First-principles data

Compound & Symmetry & System & Functional & Remark & Result & measured \\
\hline
monoclinic ordered ReAl0.5Ga0.5Si & P21/m & 2/2 superlattice & BLYP & - & harmonic average of the effective mass of holes over crystal directions 0.279 m₀ & - \\
Cd4MgHgSe4Te2 & Pmn21 & 2 + 2 superlattice & DFT-r2SCAN & - & harmonic average of the effective mass of holes over crystal directions 0.227 m₀ & - \\
scheelite hafnium germanate & - & - & DFT-PBEsol & doubtful & harmonic average of the effective mass of holes over crystal directions 1.376 m₀ & - \\
SnSeS & P3m1 & 2 + 2 superlattice & MVS & - & harmonic average of the effective mass of holes over crystal directions 1.442 m₀ & - \\
CsRbKCu3AsP & R3m & 1 + 1 superlattice & DFT-PBEsol & - & harmonic average of the effective mass of holes over crystal directions 1.068 m₀; G_VRH 6.07 GPa; Young's modulus E in the Hill approximation 16.81 GPa; elastic tensor component C11 37.37 GPa; elastic tensor component C12 12.13 GPa; elastic tensor component C13 18.97 GPa & - \\
InHS & P-1 & - & r2SCAN+D3(BJ) & - & harmonic average of the effective mass of holes over crystal directions 2.173 m₀ & - \\
tetragonal zinc gallium sulfide & P-42m & - & mBJ & doubtful & harmonic average of the effective mass of holes over crystal directions 0.729 m₀ & - \\
CsAg2BrCl2 & Cmcm & - & DFT-PBEsol & - & harmonic average of the effective mass of holes over crystal directions 1.414 m₀ & - \\
tetragonal gallium sesquitelluride & I41md & - & TPSS & - & harmonic average of the effective mass of holes over crystal directions 0.337 m₀; median energy of optical transitions 4.122 eV & Ga2Te3 (α, cubic, F-43m): hole mass 0.23 m_e \\
cubic Be-Ir-Al compound Be4IrAl & F-43m & - & mBJ & - & harmonic average of the effective mass of holes over crystal directions 0.278 m₀; median energy of optical transitions 3.732 eV & - \\
Sr2MgH6 & P-3m1 & - & DFT-PBEsol & doubtful & harmonic average of the effective mass of holes over crystal directions 0.466 m₀ & - \\
wurtzite-derived zinc antimony nitride & - & - & TASK & - & harmonic average of the effective mass of holes over crystal directions 0.515 m₀ & - \\
tetragonal ordered Hf0.5Ti0.5GeO4 & I-4 & 1/1 superlattice & MS2 & doubtful & harmonic average of the effective mass of holes over crystal directions 1.532 m₀ & - \\
hexagonal rubidium zinc phosphide (RbZnP) & P63/mmc & - & DFT-r2SCAN & - & harmonic average of the effective mass of holes over crystal directions 0.218 m₀; G_VRH 28.85 GPa; Young's modulus E in the Hill approximation 70.09 GPa; elastic tensor component C11 114.0 GPa; elastic tensor component C12 30.35 GPa; elastic tensor component C13 10.85 GPa & - \\
chalcopyrite CdSiAs2 & I-42d & - & LMBJ & - & harmonic average of the effective mass of holes over crystal directions 0.234 m₀ & - \\
LiCuAl2S4 & I-4 & - & DFT-HSE06 & - & harmonic average of the effective mass of holes over crystal directions 1.093 m₀ & - \\
orthorhombic ordered CsCuS0.5Se0.5 & Amm2 & - & DFT-HSE06 & doubtful & harmonic average of the effective mass of holes over crystal directions 0.702 m₀ & - \\
monoclinic ordered KZr0.5Ti0.5O3 & Cm & 1/1 superlattice & DFT-HSE06 & doubtful & harmonic average of the effective mass of holes over crystal directions 4.753 m₀ & - \\
Zn2C3 & C2/m & - & DFT (LDA) & - & harmonic average of the effective mass of holes over crystal directions 0.519 m₀ & - \\
CuAgO3 & P2 & 2 + 2 superlattice & DFT-r2SCAN & doubtful & harmonic average of the effective mass of holes over crystal directions 3.943 m₀ & - \\
tetragonal lithium metathioborate & I-42d & - & MS-PBEl & - & harmonic average of the effective mass of holes over crystal directions 0.517 m₀; median energy of optical transitions 7.469 eV & - \\
MgMnW2O8 & P2 & 1 + 1 superlattice & DFT-HSE06 & not the ground state; doubtful & harmonic average of the effective mass of holes over crystal directions 2.225 m₀ & - \\
cubic perovskite potassium metatantalate & - & - & DFT-r2SCAN & doubtful & harmonic average of the effective mass of holes over crystal directions 1.476 m₀ & - \\
trigonal ordered Na0.5Li0.5ScS2 & P3m1 & 1/1 superlattice & DFT-r2SCAN & - & harmonic average of the effective mass of holes over crystal directions 0.519 m₀; median energy of optical transitions 5.512 eV & - \\